First-principles data

1. BaCaCo5Ge4 in Cm: GGA-PBEsol density 6.766 g/cm³, mean distance to the nearest neighbour 2.421 Å, lattice constant a 12.07 Å, lattice constant b 3.952 Å, lattice constant c 8.774 Å, β of the conventional cell 116.5 °
2. KScSeTe in R3m: AM05 (remark: doubtful: it includes the strain energy of another functional's geometry) formation energy -1.49 eV/atom
3. LiCrBr4 in P2/m, freestanding sheet, 1 ML: r2SCAN+rVV10 ionization potential 6.68 eV
4. Pb3Sn2HgTe6 in Pm: TASK (remark: doubtful: the cells may differ in a second way, such as a distortion that only some of them made, so their differences needn't come from the stated change) density of states within about 0.4 eV of the Fermi level 0.115 states/eV per atom
5. K2BeGeCl6 in R3: r²SCAN shear modulus (Hill average) 3.07 GPa, Young's modulus (Hill average) 8.31 GPa, elastic constant C11 17.85 GPa, elastic constant C12 10.18 GPa, elastic constant C13 7.45 GPa, elastic constant C33 8.57 GPa
6. Ti2Ni3Cu3 in R32: MACE-MPA-0 (machine-learned potential) bulk modulus 160 GPa
7. Sn4GeSi3 in R3m, neutral Si vacancy (next to 3 Si and 1 Sn), 32-atom cell: GGA-PBEsol (remark: doubtful: the average over energy may be far from the value at the Fermi level itself, and can even change the other way) density of states within about 0.4 eV of the Fermi level 0.268 states/eV per atom
8. CrAlSe3 in P2_1/m: PBEsol+U+SOC (remark: doubtful) electron effective mass 1.18 m_e
9. Sr6Zn5Al in P2/m: r2SCAN+rVV10 density of states within about 0.4 eV of the Fermi level 0.651 states/eV per atom
10. PtPdCu6 in P4/mmm, Zn substituting for Pd, 1 in 4: r²SCAN density of states within about 0.4 eV of the Fermi level 0.322 states/eV per atom
11. Zr2NiGe2 in C2/m, palladium-on-nickel substitution, 1 of 6 replaced: r²SCAN lattice constant a 9.956 Å, lattice constant b 3.975 Å, lattice constant c 9.716 Å, mean distance from the doped site to its 4 nearest neighbours 2.478 Å, change in volume per atom 1.198 %
12. CsFeF4 in P4/nmm, neutral iron monovacancy, 24-atom simulation cell: SCAN+rVV10 (remark: not the ground state) net spin moment of the cell 14 μB, largest spin moment on one atom 4.293 μB
13. Pd5Sn2 in C2/c, bismuth-on-tin substitution, 1 of 8 replaced: r2SCAN-L (remark: doubtful: it includes the strain energy of another functional's geometry) substitution energy 0.84 eV
14. Mg2CdHgTe4 in I-4, phosphorus-on-tellurium substitution, 1 of 16 replaced: HSE (remark: doubtful: it includes the strain energy of another functional's geometry) substitution energy 2.24 eV
15. HgSe (mercuric selenide) in Pnma, neutral selenium antisite on the mercury site, 32-atom simulation cell: PBE0 calculated widest gap near the Fermi level 1.577 eV, calculated gap between filled and empty levels 1.577 eV [measured: undoped HgSe (F-43m): band gap 0.0 eV (zero-gap material)]
16. Ni5Ge3 in P63/mcm, Si substituting for Ge, 1 in 12: HISS density of states within about 0.4 eV of the Fermi level 0.227 states/eV per atom